Computed values

ReMoS4, 2D sheet, under an in-plane biaxial strain of -0.8% by PBE → lowest optical-branch frequency at the BZ center (negative for an imaginary mode) 110.6 cm-1